| compound | symmetry | case | functional | remark | Re local moment for q = 0 (PAW sphere) [μ_B] |
|---|---|---|---|---|---|
| tetragonal PbTiO3 | P4mm | Re on Ti's site | r²SCAN | the spin is unsure | 2.21 |